Computed values

Formula & Case & Method & Remark & Result \\
\hline
Si-Si bond-breaking attack of HF₂⁻(aq) on the SiF₃-SiH₂F cluster model of silicon & 3 added explicit waters, c(etchant) = 1 mol/L, associative path instead of the lowest path located & r2SCAN-D4/SMD//B3LYP-D4 & this method missed its lab check & overall free-energy barrier ΔG‡ (25 °C, largest climb from the reactants or any earlier minimum) 62.3 kJ/mol \\
Si-Si bond cleavage in SiH₂F-SiH₃ (a cluster model of silicon) by F⁻ in aqueous solution & 3 additional explicit water molecules, 1 M etchant, associative mechanism & r2SCAN-D4/SMD//B3LYP-D4 & this method missed its lab check; rough, as its top isn't a saddle & overall free-energy barrier ΔG‡ (25 °C, largest climb from the reactants or any earlier minimum) 62.4 kJ/mol; log10(k_Eyring/s⁻¹) per bond at 25 °C with 1 mol/L etchant 1.9 \\
the aqueous cleavage of the Si-O bond of Si(OH)3-OB(OH)3⁻ (a cluster model of borosilicate glass) by F⁻ with NH4⁺ & 3 further explicit waters, etchant at 1 mol/L, its parts already together, associative path & ωB97M-V/SMD//B3LYP-D4 & this method missed its lab check & overall free-energy barrier ΔG‡ (25 °C, largest climb from the reactants or any earlier minimum) 44.1 kJ/mol; lg(k/s⁻¹) per bond from Eyring theory at 25 °C and c(preassociated etchant) = 1 mol/L 5.1 \\
cleavage of the Ti-N bond by aqueous F⁻ in the TiF₃-NHTi(OH)₃ cluster model of an oxidized Ti nitride surface & 3 additional explicit waters, etchant concentration 1 mol/L, via initial coordination of the entering group to the metal & LC-ωPBE-D3(BJ)/SMD//B3LYP-D4 & this method missed its lab check; the metal has fewer neighbors than in many solids, so may react far more easily than its film; the metal may hold too few waters; ωB97M-V's barriers on metals are below measured ones; forms with a further bridge, which can be much lower, were left out & overall free-energy barrier ΔG‡ (25 °C, largest climb from the reactants or any earlier minimum) 35.7 kJ/mol; log10(k_Eyring/s⁻¹) per bond at 25 °C with 1 mol/L etchant 6.5 \\
cleavage of the Hf–O bond by aqueous OH⁻ in the Hf(OH)F₂-OHf(OH)₃ cluster model of HfO₂ & hydrolysis in 1 M etchant with 3 extra explicit solvent waters & PBE0-D3(BJ)/SMD//B3LYP-D4 & this method missed its lab check; the metal has fewer neighbors than in many solids, so may react far more easily than its film; the metal may hold too few waters; ωB97M-V's barriers on metals are below measured ones; forms with a further bridge, which can be much lower, were left out & overall free-energy barrier ΔG‡ (25 °C, largest climb from the reactants or any earlier minimum) 58.6 kJ/mol; log10(k_Eyring/s⁻¹) per bond at 25 °C with 1 mol/L etchant 2.5 \\
the aqueous cleavage of the Si-O bond of Si(NH2)2(OH)-OSiH3 (a cluster model of silicon oxynitride) by HF with HCl & 3 further explicit waters, etchant at 1 mol/L, its parts already together, associative path & ωB97M-V/C-PCM//B3LYP-D4 & this method missed its lab check; probably overstates the barrier, as another protonated group would leave first; another path, with a much lower barrier, may be taken instead & overall free-energy barrier ΔG‡ (25 °C, largest climb from the reactants or any earlier minimum) 33.5 kJ/mol; lg(k/s⁻¹) per bond from Eyring theory at 25 °C and c(preassociated etchant) = 1 mol/L 6.9 \\
rupture of the W–N bond of WO₂(OH)-NHWO₂OH (a molecular model of the oxidised surface of tungsten nitride) by the OH⁻ anion in water & hydrolysis in 1 M etchant with 3 extra explicit solvent waters & ωB97M-V/SMD//B3LYP-D4 & this method missed its lab check; the metal has fewer neighbors than in many solids, so may react far more easily than its film; the metal may hold too few waters; ωB97M-V's barriers on metals are below measured ones; forms with a further bridge, which can be much lower, were left out & overall free-energy barrier ΔG‡ (25 °C, largest climb from the reactants or any earlier minimum) 14.6 kJ/mol; log10(k_Eyring/s⁻¹) per bond at 25 °C with 1 mol/L etchant 10.2 \\
wet-etch step in which aqueous F⁻ breaks the Si-O bond of the SiO₂ cluster model Si(OH)₂F-OSiH₃ & 2 additional explicit water molecules, 1 M etchant, associative mechanism & DLPNO-CCSD(T)/CBS//B3LYP-D4 plus ωB97M-V/SMD solvation & this method missed its lab check & overall free-energy barrier ΔG‡ (25 °C, largest climb from the reactants or any earlier minimum) 54.5 kJ/mol; log10(k_Eyring/s⁻¹) per bond at 25 °C with 1 mol/L etchant 3.2 \\
the aqueous cleavage of the Ti-O bond of Ti(OH)3-OSi(OH)3 (a cluster model of a silicate of Ti) by HF2⁻ & 3 further explicit waters, etchant at 1 mol/L, a path on which the metal first binds the new group & ωB97M-V/SMD//B3LYP-D4 & this method missed its lab check; the metal has fewer neighbors than in many solids, so may react far more easily than its film; the metal may hold too few waters; ωB97M-V's barriers on metals are below measured ones; forms with a further bridge, which can be much lower, were left out & overall free-energy barrier ΔG‡ (25 °C, largest climb from the reactants or any earlier minimum) 34.6 kJ/mol; log10(k_Eyring/s⁻¹) per bond at 25 °C with 1 mol/L etchant 6.7 \\
aqueous oxidation of the Si-As bond of SiF3-AsH2 (a cluster model of arsenic-doped silicon) by peracetic acid & 3 extra explicit H2O, [etchant] = 1 M, multistep oxidation pathway & ωB97M-V/C-PCM//B3LYP-D4 & this method missed its lab check & overall free-energy barrier ΔG‡ (25 °C, largest climb from the reactants or any earlier minimum) 74.3 kJ/mol; log10(k_Eyring/s⁻¹) per bond at 25 °C with 1 mol/L etchant -0.2 \\
reaction of F⁻ with SiH₃-SiH₃ in water breaking the Si-Si bond (cluster model of Si) & 6 additional explicit water molecules, 1 M etchant, associative mechanism & ωB97M-V/SMD//B3LYP-D4 & this method missed its lab check; rough, as its top isn't a saddle & overall free-energy barrier ΔG‡ (25 °C, largest climb from the reactants or any earlier minimum) 80.4 kJ/mol; log10(k_Eyring/s⁻¹) per bond at 25 °C with 1 mol/L etchant -1.3; log_10 of the per-bond second-order Eyring rate constant (M⁻¹ s⁻¹) at 25 °C in the dilute limit -1.3 \\
the aqueous cleavage of the Zr-O bond of Zr(OH)3-OZr(OH)3 (a cluster model of ZrO2) by HF2⁻ & 2 further explicit waters, etchant at 1 mol/L, an alternative to the lowest path found, a path on which the metal first binds the new group & r2SCAN-D4/SMD//B3LYP-D4 & this method missed its lab check; the metal has fewer neighbors than in many solids, so may react far more easily than its film; the metal may hold too few waters; ωB97M-V's barriers on metals are below measured ones; forms with a further bridge, which can be much lower, were left out & overall free-energy barrier ΔG‡ (25 °C, largest climb from the reactants or any earlier minimum) 59.0 kJ/mol \\
aqueous-phase oxidation by H₂O₂ of the Si-H bond in silicon modeled as a Si(SiH₃)₃-H cluster & 2 extra explicit H2O, [etchant] = 1 M, multistep oxidation pathway & PBE0-D3(BJ)/SMD//B3LYP-D4 & this method missed its lab check & overall free-energy barrier ΔG‡ (25 °C, largest climb from the reactants or any earlier minimum) 130.5 kJ/mol; log10(k_Eyring/s⁻¹) per bond at 25 °C with 1 mol/L etchant -10.1 \\
Si–N bond cleavage by HF together with H₃O⁺ in the silicon nitride cluster model Si(NHSiH₃)(OH)₂-NHSiH₃ in aqueous solution & associative reaction path, 1 M etchant as a preformed complex, 3 added explicit waters & ωB97M-V/SMD//B3LYP-D4 & this method missed its lab check; rough, as its top isn't a saddle; ωB97M-V's Si-N barriers are far below those from measured etch rates & overall free-energy barrier ΔG‡ (25 °C, largest climb from the reactants or any earlier minimum) 32.5 kJ/mol; lg(k/s⁻¹) per bond from Eyring theory at 25 °C and c(preassociated etchant) = 1 mol/L 7.1 \\
H₂O₂-induced Ge–Si bond oxidation with F⁻ participation in aqueous medium for a cluster mimicking SiGe (Ge(SiH₃)₂(OH)-SiH₃) & 3 extra waters included explicitly, relative to the preassociated etchant at 1 M, multistep oxidation path & r2SCAN-D4/SMD//B3LYP-D4 & this method missed its lab check; ωB97M-V's barriers for Ge and SiGe are far above those from measured etch rates & overall free-energy barrier ΔG‡ (25 °C, largest climb from the reactants or any earlier minimum) 55.0 kJ/mol; lg(k/s⁻¹) per bond from Eyring theory at 25 °C and c(preassociated etchant) = 1 mol/L 3.2 \\
hydrolysis of the In–As bond in the InAs cluster model In(OH)₂(H₂O)-AsH₂ by H2O in aqueous solution & hydrolysis in pure water, 2 additional explicit water molecules & ωB97M-V/SMD//B3LYP-D4 & this method missed its lab check; the metal has fewer neighbors than in many solids, so may react far more easily than its film; the metal may hold too few waters; ωB97M-V's barriers on metals are below measured ones & overall free-energy barrier ΔG‡ (25 °C, largest climb from the reactants or any earlier minimum) 105.1 kJ/mol; common logarithm of the transition-state theory (TST) rate per bond per second in pure water at 25 °C -5.6 \\
aqueous cleavage of the Si-N bond of Si(OSiH3)3-NHSiH3 (a cluster model of silicon oxynitride) by HO2⁻ (keeping its O-O bond) & 3 additional explicit water molecules, 1 M etchant, associative mechanism & r2SCAN-D4/SMD//B3LYP-D4 & this method missed its lab check; ωB97M-V's Si-N barriers are far below those from measured etch rates & overall free-energy barrier ΔG‡ (25 °C, largest climb from the reactants or any earlier minimum) 25.9 kJ/mol; log10(k_Eyring/s⁻¹) per bond at 25 °C with 1 mol/L etchant 8.3 \\
HF/HCl attack on the Si–N bond of Si(OSiH₃)₂(NH₂)–NHSiH₃ (SiON cluster model) in water & associative mechanism, not the lowest pathway located, 3 additional explicit waters, preformed etchant complex at 1 mol/L & ωB97M-V/C-PCM//B3LYP-D4 & this method missed its lab check; ωB97M-V's Si-N barriers are far below those from measured etch rates & overall free-energy barrier ΔG‡ (25 °C, largest climb from the reactants or any earlier minimum) 43.7 kJ/mol \\
hydrolysis of the Al–P bond in the AlP cluster model Al(OH)₂(H₂O)-PH₂ by H2O in aqueous solution & 3 further explicit waters, in pure water, an alternative to the lowest path found, hydrolysis & ωB97M-V/SMD//B3LYP-D4 & this method missed its lab check; the metal has fewer neighbors than in many solids, so may react far more easily than its film; the metal may hold too few waters; ωB97M-V's barriers on metals are below measured ones & overall free-energy barrier ΔG‡ (25 °C, largest climb from the reactants or any earlier minimum) 49.2 kJ/mol \\
the aqueous cleavage of the Si-Si bond of SiF-Si at a corner of a ten-atom cage cut from silicon and capped with H, as on a (111) face (a cluster model of silicon) by water (helped by H3PO4) & 3 further explicit waters, etchant at 1 mol/L, associative path & LC-ωPBE-D3(BJ)/SMD//B3LYP-D4 & this method missed its lab check & overall free-energy barrier ΔG‡ (25 °C, largest climb from the reactants or any earlier minimum) 119.5 kJ/mol; log10(k_Eyring/s⁻¹) per bond at 25 °C with 1 mol/L etchant -8.1 \\
the aqueous cleavage of the Ge-H bond of GeH3-H by HF with H3O⁺ & 3 further explicit waters, etchant at 1 mol/L, its parts already together, direct path with no adduct & ωB97M-V/SMD//B3LYP-D4 & this method missed its lab check; ωB97M-V's barriers for Ge and SiGe are far above those from measured etch rates & overall free-energy barrier ΔG‡ (25 °C, largest climb from the reactants or any earlier minimum) 133.8 kJ/mol; lg(k/s⁻¹) per bond from Eyring theory at 25 °C and c(preassociated etchant) = 1 mol/L -10.7 \\
Si–C bond cleavage by HF in the low-k organosilicate cluster model Si(OH)₃-CH₃ in aqueous solution & 4 added explicit waters, c(etchant) = 1 mol/L, associative path instead of the lowest path located & ωB97M-V/SMD//B3LYP-D4 & this method missed its lab check & overall free-energy barrier ΔG‡ (25 °C, largest climb from the reactants or any earlier minimum) 168.8 kJ/mol \\
aqueous reaction in which water splits the Si-O bond of the Sn-silicate cluster Si(OH)₃-OSn(OH)₃ & extra explicit H2O: 3, medium: pure water, mechanism: associative & LC-ωPBE-D3(BJ)/SMD//B3LYP-D4 & this method missed its lab check; the metal has fewer neighbors than in many solids, so may react far more easily than its film; the metal may hold too few waters; forms with a further bridge, which can be much lower, were left out & overall free-energy barrier ΔG‡ (25 °C, largest climb from the reactants or any earlier minimum) 61.0 kJ/mol; common logarithm of the transition-state theory (TST) rate per bond per second in pure water at 25 °C 2.1 \\
aqueous cleavage of the Si-C bond of SiH-CH2 at a corner of the cage Si4(CH2)6, whose other corners bear H (a cluster model of SiC) by HF & cluster + 3 explicit waters, 1 mol dm⁻³ etchant, competing non-lowest path, dissociative & LC-ωPBE-D3(BJ)/SMD//B3LYP-D4 & this method missed its lab check & overall free-energy barrier ΔG‡ (25 °C, largest climb from the reactants or any earlier minimum) 193.6 kJ/mol \\
the aqueous cleavage of the Ga-N bond of Ga(OH)2(H2O)-NH2 (a cluster model of GaN) by acid hydrolysis with H3O⁺ & 3 further explicit waters, etchant at 1 mol/L, hydrolysis & PBE0-D3(BJ)/SMD//B3LYP-D4 & this method missed its lab check; the metal has fewer neighbors than in many solids, so may react far more easily than its film; the metal may hold too few waters; ωB97M-V's barriers on metals are below measured ones & overall free-energy barrier ΔG‡ (25 °C, largest climb from the reactants or any earlier minimum) 56.4 kJ/mol; log10(k_Eyring/s⁻¹) per bond at 25 °C with 1 mol/L etchant 2.9 \\
the aqueous cleavage of the Si-N bond of Si(OSiH3)3-NHSiH3 (a cluster model of silicon oxynitride) by HF with H3PO4 & 3 further explicit waters, etchant at 1 mol/L, its parts already together, associative path & ωB97M-V/SMD//B3LYP-D4 & this method missed its lab check; ωB97M-V's Si-N barriers are far below those from measured etch rates & overall free-energy barrier ΔG‡ (25 °C, largest climb from the reactants or any earlier minimum) 55.8 kJ/mol; lg(k/s⁻¹) per bond from Eyring theory at 25 °C and c(preassociated etchant) = 1 mol/L 3.0 \\
the aqueous cleavage of the Ge-Ge bond of Ge(GeH3)3-GeH3 (a cluster model of germanium) by HF with H3O⁺ & 3 further explicit waters, etchant at 1 mol/L, its parts already together, dissociative path & PBE0-D3(BJ)/SMD//B3LYP-D4 & this method missed its lab check; ωB97M-V's barriers for Ge and SiGe are far above those from measured etch rates & overall free-energy barrier ΔG‡ (25 °C, largest climb from the reactants or any earlier minimum) 169.4 kJ/mol; lg(k/s⁻¹) per bond from Eyring theory at 25 °C and c(preassociated etchant) = 1 mol/L -16.9 \\
aqueous cleavage of the Si-O bond of the silicon oxynitride cluster model Si(NH₂)(OH)₂-OSiH₃ by HF₂⁻ with NH₄⁺ & associative reaction path, 1 M etchant as a preformed complex, 3 added explicit waters & LC-ωPBE-D3(BJ)/SMD//B3LYP-D4 & this method missed its lab check; probably overstates the barrier, as another protonated group would leave first; a lower path may exist & overall free-energy barrier ΔG‡ (25 °C, largest climb from the reactants or any earlier minimum) 62.5 kJ/mol; lg(k/s⁻¹) per bond from Eyring theory at 25 °C and c(preassociated etchant) = 1 mol/L 1.8 \\
the aqueous cleavage of the Si-O bond of Si(NH2)(OH)2-OSiH3 (a cluster model of silicon oxynitride) by HO2⁻ (keeping its O-O bond) & 3 further explicit waters, etchant at 1 mol/L, associative path & PBE0-D3(BJ)/SMD//B3LYP-D4 & this method missed its lab check & overall free-energy barrier ΔG‡ (25 °C, largest climb from the reactants or any earlier minimum) 51.7 kJ/mol; log10(k_Eyring/s⁻¹) per bond at 25 °C with 1 mol/L etchant 3.7 \\
breaking of the In-N bond in a cluster model of InN, InF₂(H₂O)-NHIn(OH)₂(H₂O), on reaction with H₃PO₄ in the aqueous phase & 3 additional explicit waters, etchant concentration 1 mol/L, via initial coordination of the entering group to the metal & PBE0-D3(BJ)/SMD//B3LYP-D4 & this method missed its lab check; the metal has fewer neighbors than in many solids, so may react far more easily than its film; the metal may hold too few waters; ωB97M-V's barriers on metals are below measured ones; forms with a further bridge, which can be much lower, were left out & ΔG‡ at 25 °C (maximum rise in G from the reactants or any prior on- or off-path minimum) 74.2 kJ/mol; log10(k_Eyring/s⁻¹) per bond at 25 °C with 1 mol/L etchant -0.2 \\
aqueous-phase oxidation of Si(GeH₃)(OH)₂-GeH₃ (a cluster representing SiGe) at the Si-Ge bond by the HO₂⁻ ion & non-concerted oxidation, 1 mol dm⁻³ etchant, no further explicit water molecules & ωB97M-V/C-PCM//B3LYP-D4 & this method missed its lab check; with so few waters the barrier may be far off; ωB97M-V's barriers for Ge and SiGe are far above those from measured etch rates & overall free-energy barrier ΔG‡ (25 °C, largest climb from the reactants or any earlier minimum) 30.0 kJ/mol; log10(k_Eyring/s⁻¹) per bond at 25 °C with 1 mol/L etchant 7.5 \\
the aqueous cleavage of the Si-N bond of Si(OH)3-NHSiH3 (a cluster model of silicon nitride) by H3PO4 & 4 further explicit waters, etchant at 1 mol/L, associative path & r2SCAN-D4/SMD//B3LYP-D4 & this method missed its lab check; ωB97M-V's Si-N barriers are far below those from measured etch rates & overall free-energy barrier ΔG‡ (25 °C, largest climb from the reactants or any earlier minimum) 35.8 kJ/mol; log10(k_Eyring/s⁻¹) per bond at 25 °C with 1 mol/L etchant 6.5 \\